DFT results

crystal	symmetry	case	theory	remark	result
ScZrTaO6	P42nm	-1.2% biaxial strain in the (001) plane	PBEsol	-	lowest optical phonon at the zone centre (negative if imaginary) 61.06 cm⁻¹
SrPt2GeAl	I-4m2	-	MACE-MPA-0 (machine-learned potential)	-	lowest optical phonon at the zone centre (negative if imaginary) 81.73 cm⁻¹
BiScO3	No. 9	-3% isotropic strain within the (001) plane	PBEsol	-	lowest optical phonon at the zone centre (negative if imaginary) 10.78 cm⁻¹
RhMoNbTa	No. 216	-	MACE-MPA-0 (machine-learned potential)	-	lowest optical phonon at the zone centre (negative if imaginary) 152.5 cm⁻¹
Y2LaNO2	No. 164	-	PBEsol	-	lowest optical phonon at the zone centre (negative if imaginary) 112.4 cm⁻¹; resistivity from phonons at 300 K (in the basal plane) 19.41 μΩ cm; resistivity from phonons at 300 K (along c) 23.90 μΩ cm; electron-phonon coupling constant λ 0.412; electrons' mean free path at 300 K 10.97 nm
IrMoSi	No. 74	-	MACE-MPA-0 (machine-learned potential)	-	lowest optical phonon at the zone centre (negative if imaginary) -58.65 cm⁻¹
MgGeBi2	No. 122	-	PBEsol	-	lowest optical phonon at the zone centre (negative if imaginary) 12.62 cm⁻¹
BaAs2N	No. 12	-	r²SCAN	-	lowest optical phonon at the zone centre (negative if imaginary) 59.13 cm⁻¹
AlOsMoLi	No. 216	-2.4% isotropic strain within the (001) plane	HSE06	-	lowest optical phonon at the zone centre (negative if imaginary) 179.9 cm⁻¹
monoclinic copper germanium sulfide	-	-	PET-OMat-S (machine-learned potential)	-	lowest optical phonon at the zone centre (negative if imaginary) 59.56 cm⁻¹
Al2Pt2Ir	No. 164	at 20 GPa	r²SCAN	-	lowest optical phonon at the zone centre (negative if imaginary) 145.4 cm⁻¹
PbTi3	No. 194	-	PBEsol	-	lowest optical phonon at the zone centre (negative if imaginary) 64.83 cm⁻¹
AlGa2NiIr2Ti3	No. 38	-	SevenNet-0 (machine-learned potential)	-	lowest optical phonon at the zone centre (negative if imaginary) 58.82 cm⁻¹
HfZrSi	Ima2	-	HSE06	-	lowest optical phonon at the zone centre (negative if imaginary) 106.3 cm⁻¹
ordered Rb0.5Li0.5Br	No. 71	+0.75% uniaxial deformation along [100]	PBEsol	-	lowest optical phonon at the zone centre (negative if imaginary) 21.95 cm⁻¹; mean electronic relative permittivity 2.810; long-wavelength refractive index (mean over directions) 1.676
Zn3PbSe4	No. 215	-	optB88-vdW	doubtful: the pseudopotential, basis or grid may have caused an error	lowest optical phonon at the zone centre (negative if imaginary) -65.89 cm⁻¹